First-principles data

| formula | symmetry | case | theory | result |
|---|---|---|---|---|
| hexagonal GaMnTiC | #187 | - | HSE06 hybrid DFT | electronic density of states near the Fermi level (within about 0.4 eV) 0.411 states/eV per atom; degree of spin polarisation around E$_F$ 38.15 %; highest spin moment of any atom 3.030 μ_B |
| orthorhombic CuAu$_2$ | #62 | - | WC | ΔE$_f$ -0.02 eV/atom |
| alpha-divanadium pentoxide | #59 | substitutional Mn impurity at the vanadium site, 1 of 8 replaced | DFT (PBEsol) | M$_{tot}$ per cell 2 μ_B; highest spin moment of any atom 1.351 μ_B |
| trigonal Sn$_4$InCu$_2$Au | #164 | (10$\bar{1}$0) slab, 11.3 Å slab | r2SCAN meta-GGA | WF 4.20 eV |